Calculated properties

Within HSE06, a substitutional S impurity at the Cl site in cesium hexachlororhenate (#225) (on 1 of 24 sublattice sites) is found to have a calculated E_LUMO − E_HOMO of 1.210 eV, a M_tot per cell of 11 μB and a largest on-site spin moment of 2.599 μB.
Within LDA, AsGa2Sb (#115) is found to have a calculated E_LUMO − E_HOMO of 0.049 eV.
Within r²SCAN+D4, neutral H at an interstitial site in Al4As3Sb (#8) (+1.2% biaxial epitaxial strain on (10-10) (ordered-phase indexing), 32-atom simulation cell) is found to have a calculated E_LUMO − E_HOMO of 0.000 eV.
Within HSE06@PBE, neutral antisite Te on the Se sublattice (3-fold site) in Sb2SeTe2 (#1) (periodic cell with 30 atoms) is found to have a calculated E_LUMO − E_HOMO of 0.080 eV.
Within PBE, a neutral As-on-Ga antisite (site 2 of 2) in Ga2AlAs3 (P3m1) (under +3% of biaxial strain in the (0001) plane ({111} on the underlying cubic axes), 24-atom cell) is found to have a calculated E_LUMO − E_HOMO of 0.000 eV.
A neutral Ge self-interstitial in alpha-germanium selenide (periodic cell with 32 atoms) was studied in LDA, where its calculated E_LUMO − E_HOMO equals 0.000 eV.
Within vdW-DF-cx, a substitutional Ge impurity at the P site in AsIn4P3 (#215) (on 1 of 12 sublattice sites) is found to have a calculated E_LUMO − E_HOMO of 0.000 eV.
A neutral Si-on-Ge antisite in Co4GeSi3 (R3) (32-atom cell) was studied in LAK, where its calculated E_LUMO − E_HOMO equals 0.000 eV.
Within HSE06, a substitutional Hg impurity at the In site in As3Cs6In (#11) (on 1 of 4 sublattice sites) is found to have a calculated E_LUMO − E_HOMO of 0.587 eV, a M_tot per cell of 1 μB and a largest on-site spin moment of 0.164 μB.
A substitutional Sn impurity at the Sb site (next to 2 Ga and 2 In) in Ga3InSb4 (#38) (6.25% Sn-doped) was studied in r2SCAN, where its calculated E_LUMO − E_HOMO equals 0.000 eV.
Neutral antisite Pd on the Se sublattice in PdSSe (#14) (periodic cell with 24 atoms) was studied in optB88-vdW, where its calculated E_LUMO − E_HOMO equals 0.000 eV.
Sn substituting for Al in AlSb (I-4m2) (under -1.5% of biaxial strain in the (001) plane, 12.5% Sn) was studied in revPBE+D3, where its calculated E_LUMO − E_HOMO equals 0.000 eV.
A substitutional As impurity at the S site (site 3 of 4) in MoS4Se4W3 (#156) (on 1 of 12 sublattice sites) was studied in PBE, where its calculated E_LUMO − E_HOMO equals 0.000 eV.
Within r2SCAN, a substitutional Te impurity at the Sb site (site 1 of 4) in Al2As3Ga5Sb4 (#160) (25% Te-doped) is found to have a calculated E_LUMO − E_HOMO of 0.000 eV.
Within LDA+U, a substitutional H impurity at the O site (site 5 of 7) in Mn3Na2O7 (#2) (on 1 of 14 sublattice sites) is found to have a calculated E_LUMO − E_HOMO of 0.687 eV.
Within PBEsol, InGaAlAs3 (P3m1) is found to have a calculated E_LUMO − E_HOMO of 0.140 eV.